DFT results

1. Ti9N (R-3m, #166): r2SCAN theoretical band gap 0.0 eV
2. SnFeCdCuO5 (Pmn21, #31): r2SCAN+U mass density 6.23 g/cc, formation energy with respect to competing phases 28 meV per atom
3. CsRb3Au4 (Pmm2): HSE06 theoretical direct band gap 0.24 eV, theoretical Eg^SOC 0.25 eV
4. tantalum monofluoride (TaF) (P-1, #2): r2SCAN formation energy -2.0 eV per atom
5. Ru2P3 (C2/m): r2SCAN+rVV10 atomic volume 14 A^3/atom
6. α-Sr2VO4 (I4/mmm), bands: r2scan, kelvin: 600: r2SCAN+DMFT on the frontier bands at 600 K instantaneous m_loc along one axis (DMFT, frontier bands) 0.99 μB
7. CoCrLaSi2 (104) (P4/nmm, #129): PBEsol E_surf 1.7 J/m²
8. In3CuSi2 (P1, #1): r2SCAN net magnetization 0.0 μB per atom
9. Fe4Mn3CrTi3Zr (Pm, #6): r2SCAN theoretical band gap 0.0 eV
10. CoMn2Ge2 (Pnma, #62): r2SCAN formation energy -0.2 eV per atom
11. IrTa2Si (120) (P42/n, #86): r2SCAN E_surf 2.5 J/m²
12. PAt3O4 (P4/nmm): r2SCAN+rVV10 formation energy -1.1 eV per atom
13. Nd2MnTiO6 (P21/c): r2SCAN (remark: 4f moments left out) largest atomic magnetic moment 4.08 μB, magnetisation μ0M 0.00 T, energetic preference for ferromagnetism over the lowest-lying alternative ordering -8 meV per magnetic atom
14. Sn3Pb5TiRb2Cs10S4 (001) (P-1, #2): r2SCAN+rVV10 E_surf 0.2 J/m²
15. VCrMn4Co6B6 (Pm): r2SCAN net magnetization 1.1 μB per atom
16. AlMn4Ti4 (R-3, #148): r2SCAN (remark: the magnetic order is undecided) largest atomic magnetic moment 2.85 μB, magnetisation μ0M 0.50 T, absolute spin polarisation at the Fermi level 29 %, energetic preference for ferromagnetism over the lowest-lying alternative ordering 57 meV per magnetic atom
17. Na2TeI6 (P312, #149): r2SCAN+rVV10 atomic volume 41 A^3/atom
18. NbAl3O6 (P1, #1): r2SCAN atomic volume 10 A^3/atom
19. AlNi3H (Pm-3m, #221), double counting: fixed, bands: r2scan, kelvin: 600: r2SCAN+DMFT at 600 K with a fixed double counting proportion of states on the magnetic ions at the poorer edge of the DMFT band gap, defined as 0 if the gap is absent or set by a broad band 0.00 %
20. CuNbSiSb (Pmmn, #59): r2SCAN+rVV10 mass density 7.74 g/cc, formation energy with respect to competing phases 51 meV per atom, cohesive energy Ec 4.98 eV per atom, total DOS at the Fermi energy 0.21 per eV per atom
21. Be5SiC2N2 (Pmmn): r2SCAN mass density 2.70 g/cc, formation energy with respect to competing phases 198 meV per atom, cohesive energy Ec 5.40 eV per atom
22. Ba2AuP2O8 (C2/m, #12): r2SCAN modulus of rigidity 23 GPa, Young's modulus 61 GPa
23. AlCoMn2 (110) (F-43m, #216): r2SCAN electron work function 4.8 eV
24. Sn7Co3Mn6 (R-3m, #166), double counting: fixed, kelvin: 600: r2SCAN+DMFT at 600 K with a fixed double counting proportion of states on the magnetic ions at the poorer edge of the DMFT band gap, defined as 0 if the gap is absent or set by a broad band 0.00 %
25. Fe3Ta (Cmcm, #63): r2SCAN incompressibility 188 GPa
26. LuCuO3 (Pnma): HSE06 theoretical band gap 1.8 eV
27. Hf3B (P42/n): r2SCAN atomic volume 17 A^3/atom
28. MoGaZnO4 (P4322, #95): r2SCAN net magnetization 0.0 μB per atom
29. TiRu2 (P21/m): r2SCAN atomic volume 14 A^3/atom
30. Al3CO2 (P3, #143): r2SCAN+rVV10 formation energy -1.8 eV per atom
31. AgNi3Fe2O4(BO3)2 (Pbam): HSE06 theoretical band gap 1.9 eV
32. Ga2O5Se (Pbcm, #57): r2SCAN+rVV10 net magnetization 0.0 μB per atom